Computed values

## beta-MgMoO4 (010) surface
r2SCAN results
E_surf: 0.45 J m⁻²

## HgIn14Ge6S28 (No. 1)
r2SCANh results
ρ: 4.51 g/cc
energy relative to competing phases: 84 meV atom⁻¹

## Li3Mg6HfTaO12 (F222)
r2SCAN results
V/N: 9.9 Å3/atom

## LaTaO4 (No. 4)
DD-r2SCANH with spin-orbit coupling results
bandgap difference (lowest direct − fundamental, DD-r2SCANH): 0.01 eV

## Sc4AsSe3 (No. 164)
r2SCAN results
shear modulus of elasticity: 57 GPa
Young's modulus E: 140 GPa

## Ba2PdAl2Si3S12 (No. 140)
r2SCAN results
V/N: 26.7 Å3/atom

## Th5N6H2 (No. 166)
HSE06 results
computed bandgap: 2.69 eV

## CuAl3O6 (No. 146)
r2SCAN+U results
largest site-resolved magnetic moment: 1.00 Bohr magnetons
magnetization: 0.27 T
energy advantage of parallel spin alignment over the best alternative arrangement: 4 meV per magnetic atom